According to v2-sregTM, famatinite As$_4$Ga$_3$In (under 6 GPa) has a calculated band gap of 1.04 eV. In the lab, In0.25Ga0.75As (alloy, F-43m) shows a band gap of 1.18 eV (film, strained on GaAs, optical measurement). At the HSE03 level, Ti4PdInC2 in P-6m2 (on the lattice of Ti4CuInC2) shows a calculated band gap of 0.00 eV.